First-principles data

| Formula | System | Theory | Remark | Co 2p3/2 binding energy (referenced to the Fermi level, calibrated to one measured line) [eV] |
|---|---|---|---|---|
| Co(0001) (clean surface) | surface Co atom (bonded to 9 Co, and to N of the adsorbate; 0.2 Å above the adsorbate-free surface's top heavy atom; one of 3 alike) beside adsorbed atomic N, coverage 1.19 per nm² | RPBE ΔSCF on r²SCAN+rVV10 geometries | its calibration, in a metal, may not carry over; about the mean of a spin-split line | 778.34 |